According to PET-MAD-S 1.6 (machine-learned potential), Zn2SeTe in No. 156 (-1.5% (11-20) biaxial strain) has a lowest ω_opt(Γ) (< 0 if imaginary) of 48.42 cm⁻¹.
At the DFT (PBEsol) level, barium dichloride (BaCl2) in No. 62 (-1.2% (001) biaxial strain) shows a lowest ω_opt(Γ) (< 0 if imaginary) of 35.15 cm⁻¹, an average high-frequency dielectric constant of 3.428 and a directionally averaged long-wavelength refractive index of 1.851. Measurements on unstrained BaCl2 (α, Pnma) find a refractive index of 1.736.
According to RPBE, rock-salt HfC in Fm-3m (-3% biaxial strain in the (001) plane) has a lowest ω_opt(Γ) (< 0 if imaginary) of 366.4 cm⁻¹.
At the DFT (PBEsol) level, HfO2 in P42/nmc shows a lowest ω_opt(Γ) (< 0 if imaginary) of 92.94 cm⁻¹.
At the r2SCAN+D3(BJ) level, CdI2-type MgI2 in P-3m1 shows a lowest ω_opt(Γ) (< 0 if imaginary) of 66.58 cm⁻¹.
According to MACE-MPA-0 (machine-learned potential), Sn2Si3C5 in No. 8 has a lowest ω_opt(Γ) (< 0 if imaginary) of 106.7 cm⁻¹.
At the PET-MAD-S 1.6 (machine-learned potential) level, AlCu in No. 187 shows a lowest ω_opt(Γ) (< 0 if imaginary) of 182.0 cm⁻¹.
According to PET-OMat-S (machine-learned potential), Co2OS in P-6m2 (at 2.5 GPa) has a lowest ω_opt(Γ) (< 0 if imaginary) of 114.8 cm⁻¹.
According to PET-OMat-S (machine-learned potential), SnGe2SiO8 in Cmm2 has a lowest ω_opt(Γ) (< 0 if imaginary) of 129.7 cm⁻¹.
According to MACE-MPA-0 (machine-learned potential), In2Sc4BN7 in Imm2 has a lowest ω_opt(Γ) (< 0 if imaginary) of -571.0 cm⁻¹.
According to MACE-MPA-0 (machine-learned potential), CuGe3Se3Te in No. 123 has a lowest ω_opt(Γ) (< 0 if imaginary) of -79.34 cm⁻¹.
According to DFT (PBE), cubic SrNbO3 (uniaxially strained by -1.5% along [110]) has a lowest ω_opt(Γ) (< 0 if imaginary) of 77.19 cm⁻¹.
According to PET-OMat-S (machine-learned potential), In2Cu3Sn2 in C2/m (remark: doubtful) has a lowest ω_opt(Γ) (< 0 if imaginary) of 31.09 cm⁻¹.
According to PET-MAD-S 1.6 (machine-learned potential), Pd6Ge2Si in P-6 has a lowest ω_opt(Γ) (< 0 if imaginary) of 47.43 cm⁻¹.
At the PBE+D3(BJ) level, Ge2CO2 in No. 119 (-1% (001) biaxial strain) shows a lowest ω_opt(Γ) (< 0 if imaginary) of 160.7 cm⁻¹, an average high-frequency dielectric constant of 4.896 and a directionally averaged long-wavelength refractive index of 2.213.
At the CHGNet 0.3.0 (machine-learned potential) level, CaGa2P2 in P63/mmc (+0.8% biaxial strain in the (0001) plane) shows a lowest ω_opt(Γ) (< 0 if imaginary) of 35.56 cm⁻¹.
At the CHGNet 0.3.0 (machine-learned potential) level, AlB2-type ScB2 in P6/mmm shows a lowest ω_opt(Γ) (< 0 if imaginary) of 280.2 cm⁻¹.
According to DFT (PBE), cubic scandium(III) nitride ((001) in-plane biaxial strain of -3%, no out-of-plane cell relaxation) has a lowest ω_opt(Γ) (< 0 if imaginary) of 269.5 cm⁻¹.
According to DFT (PBEsol), InAlSb2 in P3m1 (-0.5% biaxial strain in the (0001) plane) has a lowest ω_opt(Γ) (< 0 if imaginary) of 35.74 cm⁻¹.
According to MACE-MPA-0 (machine-learned potential), a sheet of SnSSe (on the lattice of WSSe) has a lowest ω_opt(Γ) (< 0 if imaginary) of 21.20 cm⁻¹.
According to DFT (PBE), LiScCoH5 in No. 129 (+3% (001) biaxial strain) (remark: doubtful) has a lowest ω_opt(Γ) (< 0 if imaginary) of 75.28 cm⁻¹.
According to rev-vdW-DF2, PbCl2 in P63mc has a lowest ω_opt(Γ) (< 0 if imaginary) of 24.90 cm⁻¹.
According to DFT (PBEsol), a 2D sheet of niobium(IV) selenide (NbSe2) has a lowest ω_opt(Γ) (< 0 if imaginary) of 129.7 cm⁻¹.
According to SevenNet-0 (machine-learned potential), Na2TaNbSe6 in No. 146 has a lowest ω_opt(Γ) (< 0 if imaginary) of 33.13 cm⁻¹.